Computed values

DFT (r2SCAN) run on orthorhombic BaLaPd2In4 (No. 38) finished: wavelength of the dip in reflectivity = 700 nm, R_min at the reflectivity dip = 53 %
DFT (r2SCAN) run on Sc2AlSnC (P4/mmm) finished: wavelength of the dip in reflectivity = 460 nm, R_min at the reflectivity dip = 46 %
DFT (r2SCAN) run on tetragonal SrNiPdGe2 (No. 119) finished: wavelength of the dip in reflectivity = 570 nm, R_min at the reflectivity dip = 36 %
DFT (r2SCAN) run on tetragonal ScWRu2 (No. 123) finished: wavelength of the dip in reflectivity = 420 nm, R_min at the reflectivity dip = 52 %
DFT (r2SCAN) run on orthorhombic HfIn2 (No. 62) finished: wavelength of the dip in reflectivity = 480 nm, R_min at the reflectivity dip = 52 %
DFT (r2SCAN) run on C15 NbCr2 (Fd-3m) finished: wavelength of the dip in reflectivity = 410 nm, R_min at the reflectivity dip = 55 %
DFT (r2SCAN) run on hexagonal Hf3Ti3CoAs2 (No. 189) finished: wavelength of the dip in reflectivity = 440 nm, R_min at the reflectivity dip = 43 %
DFT (r2SCAN) run on monoclinic Ca3Cu2In3 (No. 12) finished: wavelength of the dip in reflectivity = 580 nm, R_min at the reflectivity dip = 57 %
DFT (r2SCAN) run on orthorhombic ScPd3Cu2 (No. 65) finished: wavelength of the dip in reflectivity = 410 nm, R_min at the reflectivity dip = 47 %
DFT (r2SCAN) run on TlV2O6 (C2/m) finished: wavelength of the dip in reflectivity = 660 nm, R_min at the reflectivity dip = 14 %
DFT (r2SCAN) run on Mg6HgPb2 (P-62m) finished: wavelength of the dip in reflectivity = 460 nm, R_min at the reflectivity dip = 69 %
DFT (r2SCAN) run on Ca2Ag4Ga3Sn (P-4m2) finished: wavelength of the dip in reflectivity = 410 nm, R_min at the reflectivity dip = 45 %
DFT (r2SCAN) run on tetragonal Pd4CuGaP (No. 123) finished: wavelength of the dip in reflectivity = 560 nm, R_min at the reflectivity dip = 55 %
DFT (r2SCAN) run on rhombohedral Sc4Ni2RhZn (No. 166) finished: wavelength of the dip in reflectivity = 420 nm, R_min at the reflectivity dip = 34 %
DFT (r2SCAN) run on orthorhombic Mg2ZnGa (No. 38) finished: wavelength of the dip in reflectivity = 570 nm, R_min at the reflectivity dip = 73 %
DFT (r2SCAN) run on orthorhombic Ca4AgInN2 (No. 38) finished: wavelength of the dip in reflectivity = 410 nm, R_min at the reflectivity dip = 30 %
DFT (r2SCAN) run on hexagonal Sc3Au5 (No. 189) finished: wavelength of the dip in reflectivity = 680 nm, R_min at the reflectivity dip = 47 %
DFT (r2SCAN) run on La2Sc2As2O (I4/mmm) finished: wavelength of the dip in reflectivity = 550 nm, R_min at the reflectivity dip = 21 %
DFT (r2SCAN) run on tetragonal Ti2N2F (No. 139) finished: wavelength of the dip in reflectivity = 490 nm, R_min at the reflectivity dip = 13 %
DFT (r2SCAN) run on tetragonal Th5Ge4As (No. 87) finished: wavelength of the dip in reflectivity = 600 nm, R_min at the reflectivity dip = 39 %
DFT (r2SCAN) run on orthorhombic La2Cu2Ag (No. 65) finished: wavelength of the dip in reflectivity = 430 nm, R_min at the reflectivity dip = 40 %
DFT (r2SCAN) run on hexagonal LaPdPtIn (No. 187) finished: wavelength of the dip in reflectivity = 560 nm, R_min at the reflectivity dip = 36 %
r2SCAN+rVV10 run on hexagonal Nd5Bi3 (No. 193) finished: wavelength of the dip in reflectivity = 540 nm, R_min at the reflectivity dip = 36 %
DFT (r2SCAN) run on hexagonal CuSnP (No. 187) finished: wavelength of the dip in reflectivity = 480 nm, R_min at the reflectivity dip = 62 %